crystal	space group	functional	average interband ε2 from 800 to 2500 nm	volume-normalized absorption cross-section of a small spherical particle in water, averaged over λ = 700–1350 nm [μm² per μm³]	volume-normalized absorption cross-section of a small spherical particle in water, averaged over λ = 400–700 nm [μm² per μm³]
orthorhombic Ti3Mo	Cmcm	r2SCAN	57.3	4.07	13.3
tetragonal Ta2W	I4/mmm	r2SCAN	25.6	5.7	12.7
hexagonal Sc6Ni2Si	P-62m	r2SCAN	39.6	6.0	16.5
rhombohedral Li2Ni2Si	R-3m	r2SCAN	23.9	6.4	24.6
tetragonal Fe5Ni4	I4/mmm	r2SCAN	28.8	4.5	13.1
SrCu2Sb2	P4/nmm	r2SCAN	12.2	9.9	11.7
Ba2Ti2O5	P4/mmm	r2SCAN	13.2	19.2	14.8
orthorhombic Sc5Co2In4	Pbam	r2SCAN	29.9	5.7	14.2
Ba8Pt5	Amm2	r2SCAN	24.9	11.2	19.2
cubic Y12Co6Cu	Im-3	r2SCAN	33.5	5.0	15.1
cubic La6FeSn2	Fm-3m	r2SCAN	33.8	5.9	12.5
Fe3Pd8	C2/m	r2SCAN	46.3	3.5	12.1
orthorhombic NbReSi	Ima2	r2SCAN	33.3	3.13	8.0
trigonal ordered Hf0.2Ti0.8Te2	P-3m1	r2SCAN+rVV10	20.2	5.6	15.9
triclinic NiV11O18	P1	r2SCAN	13.4	15.5	10.2
orthorhombic BaPdGe2	Cmcm	r2SCAN	23.5	8.6	22.0
U2Co3Si	P63/mmc	r2SCAN	46.5	2.7	9.4
trigonal Ga2As2Te5	P-3m1	r2SCAN	46.6	2.7	9.3
monoclinic LaMg3Ir	P2_1/m	r2SCAN	44.6	4.6	19.6
hexagonal silver nickel oxide	P6_3/mmc	r2SCAN	4.9	10.6	10.7
NbVInC	P-3m1	r2SCAN	30.4	5.3	11.4
orthorhombic Pd5Al2	Ibam	r2SCAN	37.9	5.5	19.1
rhombohedral HoTaC2	R-3m	r2SCAN	27.0	6.26	17.6
hexagonal BiSc4Te3	P6_3/mmc	r2SCAN	16.4	11.2	14.2